Calculated properties

At the sX-LDA level, Rb2KInBr4 (P2/m) (+1% uniaxial strain along [001]) shows a calculated smallest direct gap of 3.529 eV.

At the GW (G0W0@r2SCAN) level, CdZnSnO4 (Imma) shows a calculated smallest direct gap of 2.012 eV.